{"compound": "clean TiN(100) slab", "system": "surface N atom (bonded to 5 Ti, and to Si of the adsorbate; 0.1 Å above the adsorbate-free surface's top heavy atom) beside intact adsorbed SiF2, surface coverage 0.86 nm⁻²", "method": "r²SCAN+rVV10", "length of the shortest nitrogen–titanium bond [Å]": 2.17, "maximum N–Ti bond length [Å]": 2.23, "d(N–Si_ads) [Å]": 1.80}